Computed values

crystal, symmetry, functional, "phonon mean free path at 50% cumulative lattice thermal conductivity at room temperature (BTE, r2SCAN+U) [nm]", "four-phonon contribution to the total scattering rate of heat-carrying phonons at room temperature (BTE, r2SCAN+U) [%]"
magnesium manganese chromium oxide (MgMn3Cr8O16), P-4m2, r²SCAN+U, 204.4, 4.0